Simulation summary

Task: estimate the ωB97M-V//ωB97X-D3(BJ) result for the Si(NH2)⁺ + NH2 + 2e⁻ channel in electron ionization of gas-phase Si(NH2)2 (remark: not checked against measurements).
Answer: thermodynamic threshold energy at 0 K 10.97 eV

Task: estimate the LC-ωPBE-D3(BJ)/SMD//B3LYP-D4 with no outer waters result for the reaction of [Au(H2O)4]³⁺ with C3H4N2 in water to yield [Au(C3H4N2)(H2O)3]³⁺ and H2O (ligand, in any protonation state: pyrazole) (remark: the same calculation in ωB97M-V/SMD missed its lab check; the method's mean absolute error on like measurements is 8.8 log units).
Answer: log K for binding at 25 °C 17.5

Task: estimate the r2SCAN result for slip by 1/3[-12-10] on the (10-10) plane in GaAs [P63mc] (between atomic planes 1.15 Å apart, between its closer planes).
Answer: slip vector magnitude 3.994 angstrom

Q: What does HSE06 on r2SCAN geometries give for an O atom (bonded to 3 In; 2.37 Å from the defect) at interstitial H (charge +1; as a hydroxyl; nearest metals In at 2.6 Å, In at 2.7 Å, Zn at 2.9 Å, In at 3.2 Å and In at 3.3 Å) in amorphous 4:2:3 indium-gallium-zinc oxide (remark: such values missed their lab check; a learned potential made the glass)?
A: The C_Q (e²qQ/h) of ¹⁷O is 3.35 MHz.

Task: estimate the PBEsol ΔSCF on r2SCAN+rVV10 geometries result for a C atom (in CH3; bonded to 3 H, and to In of the surface) of reacted GaMe3 (split into C2H6Ga (on P) and CH3 (on In)) on clean (110)-oriented InP surface (coverage 0.68 per nm²) (remark: its lab check passed, but had no case like this; other products may be lower).
Answer: EB(C 1s) (adsorbate-free surface E_vac = 0, calibrated to one experimental line) 288.00 eV

Task: estimate the r2SCAN ΔSCF on r2SCAN+rVV10 geometries result for a surface O atom (bonded to 5 Al; 2.1 Å below the adsorbate-free surface's top heavy atom; one of 3 alike) beside the adsorbed product of the step SiMe2(NMe2)2 → SiMe2(NMe2)* + NMe2* on clean α-Al2O3(0001) (coverage 0.73 per nm²) (remark: its lab check passed, but had no case like this; the product may have lower forms).
Answer: EB(O 1s) (adsorbate-free surface E_vac = 0, calibrated to one experimental line) 535.88 eV, O 1s core-level shift with respect to the substrate line 0.54 eV, O 1s XPS shift due to initial-state effects, measured from the substrate's own peak 0.61 eV and final-state contribution to the O 1s core-level shift relative to the substrate peak -0.07 eV

Q: What does HSE06 on r2SCAN geometries give for a Zn atom (bonded to 4 O; 2.70 Å from the defect) at interstitial H (charge -1; as a hydroxyl; nearest metals Ga at 2.2 Å, Ga at 2.3 Å, Ga at 2.6 Å, Zn at 2.7 Å and Ga at 2.8 Å) in amorphous InGaZnO4 quenched at 270 K/ps (remark: such values missed their lab check; a learned potential made the glass; metals trap two of the electrons, and in HSE06 such forms are almost never as stable as charge +1; includes a lasting rearrangement of the glass)?
A: The zinc-67 quadrupolar coupling C_Q is -31.5 MHz.

Q: What does HSE06 give for selenium replacing oxygen in low quartz (SiO2) (net spin 2 μB at charge +2 and 1 μB at charge +1, in a metastable form at charge +2)?
A: The mass-weighted lattice relaxation ΔQ between the +2 and +1 charge states is 8.69 amu^½ Å and the maximum displacement of any atom between the q = +2 and q = +1 geometries is 1.14 angstrom.

Q: What does rev-vdW-DF2 give for the reaction CH2C(O)O* + O* → CHC(O)O* + OH* on the Ir(211) surface?
A: The C–H distance in the transition state, breaking bond is 1.47 angstrom, the H-O bond length in the transition state (forming bond) is 1.23 angstrom, the imaginary frequency of the transition state (magnitude, rigid slab) is 1623 cm⁻¹, the net adsorbate charge at the transition state from Bader analysis is -1.35 e and the ZPE(TS) − ZPE(reactant state) is -0.17 eV.

Task: estimate the LAK on r2SCAN geometries result for an O atom (bonded to 4 In; 3.09 Å from the defect) at an O vacancy holding one H (charge +1; as H on metal; the missing O was bonded to 2 In and 2 Ga; nearest metals Ga at 2.0 Å, In at 2.1 Å, Ga at 2.3 Å, In at 2.7 Å and Ga at 3.3 Å) in amorphous oxide of In and Ga in the atomic ratio 3:1 (remark: such values missed their lab check; a learned potential made the glass; the sign means little, as η is near 1).
Answer: C_Q (e²qQ/h) of ¹⁷O 1.35 MHz

Task: estimate the RPBE result for a C dangling bond (backed by three Si) near the interface of SiO2 on the polar faces of 4H-SiC (0.8 Å into the 4H-SiC from interface 2, the C face, (000-1), of 4H-SiC against SiO2, total charge 0, reaction: C-H + H′2 → C-H′ + HH′) (remark: one path at one site in one model; the same calculation in HSE06 missed its lab check).
Answer: forward reaction barrier 3.52 eV, reverse activation energy 3.52 eV and reaction energy 0.00 eV

Task: estimate the PBE0-D3(BJ)//ωB97X-D3(BJ) result for gaseous Ir(SiH2Cl)Cl2 (remark: the singlet is spin-contaminated, so the true gap may be twice this; strong spin-orbit coupling is left out).
Answer: E(singlet) − E(triplet) 20.3 kJ mol⁻¹